Calculated properties

- amorphous Ga-Zn oxide (Ga:Zn = 1:1), O atom (bonded to 3 Ga; 2.89 Å from the defect) at interstitial H (charge +1; as a hydroxyl; nearest metals Ga at 2.2 Å, Zn at 2.4 Å, Zn at 2.5 Å, Zn at 2.6 Å and Ga at 2.7 Å): r2SCAN meta-GGA (remark: such values missed their lab check; a learned potential made the glass) quadrupole coupling C_Q of ¹⁷O 5.99 MHz, field-gradient asymmetry η 0.14
- amorphous In-Ga-Zn-O (In:Ga:Zn = 1:1:2), O atom (bonded to 1 In and 2 Zn; to 1 In and 3 Zn without the defect; 3.20 Å from the defect) at interstitial H (charge -1; as a hydroxyl; nearest metals Zn at 2.4 Å, Zn at 2.5 Å, Zn at 2.6 Å, In at 2.8 Å and Zn at 3.1 Å): HSE06 on r2SCAN geometries (remark: such values missed their lab check; a learned potential made the glass; it may ionize in a larger cell; metals trap two of the electrons, and in HSE06 such forms are almost never as stable as charge +1) quadrupole coupling C_Q of ¹⁷O 4.59 MHz
- amorphous In-Ga-Zn-O (In:Ga:Zn = 1:1:4), O atom (bonded to 4 Zn at 1.93 to 2.25 Å), defect-free, quenched sample 1: r2SCAN meta-GGA (remark: such values missed their lab check; a learned potential made the glass) quadrupole coupling C_Q of ¹⁷O 2.04 MHz, field-gradient asymmetry η 0.84
- amorphous In-Ga-Zn-O (In:Ga:Zn = 1:3:2), O atom (bonded to 1 In and 2 Ga; 2.78 Å from the defect) at an O vacancy holding one H (charge -1; as H on metal; the missing O was bonded to 1 In, 1 Ga and 2 Zn; nearest metals Ga at 1.5 Å, Zn at 1.9 Å, Zn at 2.6 Å, In at 2.7 Å and Ga at 3.6 Å): LAK on r2SCAN geometries (remark: such values missed their lab check; a learned potential made the glass; it may ionize in a larger cell; metals trap two of the electrons, and in HSE06 such forms are almost never as stable as charge +1) quadrupole coupling C_Q of ¹⁷O 5.28 MHz
- amorphous InGaZnO4 quenched at 3 K/ps, O atom (bonded to 3 In and 1 Ga; 3.52 Å from the defect) at interstitial H (charge -1; as H on metal; nearest metals Ga at 1.6 Å, Zn at 2.0 Å, Zn at 2.4 Å, Ga at 3.1 Å and Zn at 3.1 Å): r2SCAN meta-GGA (remark: such values missed their lab check; a learned potential made the glass; usually not the lowest form at this charge) quadrupole coupling C_Q of ¹⁷O 3.11 MHz, field-gradient asymmetry η 0.31
- amorphous In-Ga-Zn-O (In:Ga:Zn = 4:1:1), O atom (bonded to 4 In; 3.39 Å from the defect) at an O vacancy holding one H (charge +1; as H on metal; the missing O was bonded to 1 In and 2 Ga; nearest metals Ga at 1.8 Å, In at 2.3 Å, Ga at 2.7 Å, In at 3.6 Å and In at 3.6 Å): LAK on r2SCAN geometries (remark: such values missed their lab check; a learned potential made the glass) quadrupole coupling C_Q of ¹⁷O -3.22 MHz
- amorphous In-Ga-Zn-O (In:Ga:Zn = 5:1:6), O atom (bonded to 4 In at 2.13 to 2.35 Å), defect-free, quenched sample 2: r2SCAN with semicore states (remark: such values missed their lab check; a learned potential made the glass) quadrupole coupling C_Q of ¹⁷O -1.11 MHz
- amorphous In-Ga-Zn-O (In:Ga:Zn = 10:1:1), O atom (bonded to 2 In and 1 Ga; to 3 In and 1 Ga without the defect; 2.27 Å from the defect) at an O vacancy (charge 0; the missing O was bonded to 2 In and 1 Ga; nearest metals In at 1.7 Å, In at 1.8 Å, Ga at 2.2 Å, In at 3.6 Å and Zn at 3.8 Å): LAK on r2SCAN geometries (remark: such values missed their lab check; a learned potential made the glass; it may ionize in a larger cell) quadrupole coupling C_Q of ¹⁷O 5.12 MHz
- amorphous In-Ga-Zn oxide (In:Ga:Zn = 1:4:1), O atom (bonded to 4 Ga; 2.32 Å from the defect) at interstitial H (charge -1; as a hydroxyl; nearest metals Ga at 2.4 Å, Ga at 2.4 Å, Ga at 2.4 Å, Ga at 2.5 Å and Ga at 2.8 Å): LAK on r2SCAN geometries (remark: such values missed their lab check; a learned potential made the glass; it may ionize in a larger cell; metals trap two of the electrons, and in HSE06 such forms are almost never as stable as charge +1) quadrupole coupling C_Q of ¹⁷O 3.56 MHz
- amorphous In-Ga-Zn-O (In:Ga:Zn = 4:2:3), O atom (bonded to 2 In and 2 Zn; 2.79 Å from the defect) at an O vacancy holding one H (charge +1; as H on metal; the missing O was bonded to 1 In, 1 Ga and 2 Zn; nearest metals Zn at 1.8 Å, Zn at 2.1 Å, In at 2.5 Å, Ga at 2.9 Å and Zn at 3.4 Å): r2SCAN meta-GGA (remark: such values missed their lab check; a learned potential made the glass) quadrupole coupling C_Q of ¹⁷O 3.13 MHz, field-gradient asymmetry η 0.80
- amorphous In-Ga-Zn-O (In:Ga:Zn = 2:1:2), O atom (bonded to 2 Ga and 2 Zn at 1.84 to 2.29 Å), defect-free, quenched sample 4: LAK on r2SCAN geometries (remark: such values missed their lab check; a learned potential made the glass) quadrupole coupling C_Q of ¹⁷O 2.86 MHz
- amorphous ternary oxide containing indium and zinc in a mole ratio of 5 to 1, O atom (bonded to 3 In and 1 Zn; 2.45 Å from the defect) at an O vacancy (charge +2; the missing O was bonded to 4 In and 1 Zn; nearest metals Zn at 2.2 Å, In at 2.5 Å, In at 2.6 Å, In at 2.7 Å and In at 2.8 Å): LAK on r2SCAN geometries (remark: such values missed their lab check; a learned potential made the glass; the sign means little, as η is near 1) quadrupole coupling C_Q of ¹⁷O -1.19 MHz
- amorphous In2O3, O atom (bonded to 4 In; 3.12 Å from the defect) at an O vacancy (charge 0; the missing O was bonded to 3 In; nearest metals In at 1.9 Å, In at 2.4 Å, In at 3.1 Å, In at 3.7 Å and In at 3.8 Å): HSE06 on r2SCAN geometries (remark: such values missed their lab check; a learned potential made the glass; the structure isn't a minimum in HSE06; it may ionize in a larger cell; includes a lasting rearrangement of the glass) quadrupole coupling C_Q of ¹⁷O -3.03 MHz
- glassy Ga2O3, O atom (bonded to 3 Ga; 3.65 Å from the defect) at interstitial H (charge -1; as H on metal; nearest metals Ga at 1.5 Å, Ga at 1.9 Å, Ga at 2.9 Å, Ga at 3.2 Å and Ga at 3.3 Å): LAK on r2SCAN geometries (remark: such values missed their lab check; a learned potential made the glass; usually not the lowest form at this charge) quadrupole coupling C_Q of ¹⁷O 3.82 MHz
- amorphous In-Zn oxide (In:Zn = 1:2), O atom (bonded to 2 In and 2 Zn; 3.87 Å from the defect) at interstitial H (charge -1; as a hydroxyl; nearest metals Zn at 2.3 Å, Zn at 2.4 Å, Zn at 2.5 Å, In at 2.8 Å and Zn at 3.0 Å): r2SCAN meta-GGA (remark: such values missed their lab check; a learned potential made the glass; metals trap two of the electrons, and in HSE06 such forms are almost never as stable as charge +1) quadrupole coupling C_Q of ¹⁷O 2.77 MHz, field-gradient asymmetry η 0.72
- amorphous ternary oxide containing indium and gallium in a mole ratio of 2 to 1, O atom (bonded to 3 In at 2.06 to 2.23 Å), defect-free, quenched sample 1: HSE06 on r2SCAN geometries (remark: such values missed their lab check; a learned potential made the glass) quadrupole coupling C_Q of ¹⁷O -3.19 MHz